Calculated properties

HSE06 predicts that Pd₈Au₂Te(100) [C2/m] (t_film = 6.9 Å) (remark: doubtful: it includes the strain energy of another functional's geometry) has a specific surface energy of 1.4 J/m^2.

SevenNet-l3i5 (machine-learned potential) gives CaLaZn(110) [I4mm] (t_film = 10.2 Å) a specific surface energy of 0.4 J/m^2.

PBEsol gives Ta₄Mo(0001) [R3̄m] (t_film = 14.1 Å) a specific surface energy of 3.5 J/m^2.

AM05 gives ordered Mg₀.₂Hg₀.₈Se(100) [I4̄m2] (t_film = 4.3 Å) (remark: doubtful: it includes the strain energy of another functional's geometry) a specific surface energy of 0.2 J/m^2.

HSE06 gives SrPtAs(112̄0) [P6̄m2] (t_film = 10.6 Å) (remark: doubtful: it includes the strain energy of another functional's geometry) a specific surface energy of 0.9 J/m^2.

PBEsol+D3(BJ) gives CaSb(101̄0) [P6₃/mmc] (t_film = 12.3 Å) (remark: doubtful: it includes the strain energy of another functional's geometry) a specific surface energy of 0.8 J/m^2.

MACE-MPA-0 (machine-learned potential) predicts that KGeO₆I(112̄0) [P312] (t_film = 5.0 Å) has a specific surface energy of 0.6 J/m^2.

r²SCAN+SOC gives the (100) surface of VMo8 [I4/mmm] (9.3 Å film) a specific surface energy of 3.5 J/m^2.

HSE12 predicts that HfTiInN(112̄0) [P3̄m1] (t_film = 7.9 Å) (remark: doubtful: it includes the strain energy of another functional's geometry) has a specific surface energy of 1.8 J/m^2.

r²SCAN gives aluminum niobate(001) [P2/c] (t_film = 12.2 Å) a specific surface energy of 1.6 J/m^2.

HISS predicts that Co₃Ni(101̄0) [P6₃/mmc] (t_film = 8.5 Å) (remark: doubtful: it includes the strain energy of another functional's geometry) has a specific surface energy of 0.7 J/m^2.

PBEsol predicts that ScZrRuCo(110) [F4̄3m] (t_film = 8.9 Å) has a specific surface energy of 2.1 J/m^2.

vdW-DF-cx gives Ca₃Pt₂In₃(101̄0) [P6̄2m] (t_film = 19.1 Å) (remark: doubtful: it includes the strain energy of another functional's geometry) a specific surface energy of 1.1 J/m^2.

r²SCAN+SOC predicts that the (110) surface of Sc2AgGa [P4/mmm] (11.7 Å film) has a specific surface energy of 1.3 J/m^2.

PBEsol gives SrIrO₄(001) [C2/c] (t_film = 10.2 Å) a specific surface energy of 0.5 J/m^2.

PBEsol gives Sc₂W₂C₃(001) [C2/m] (t_film = 5.2 Å) a specific surface energy of 2.5 J/m^2.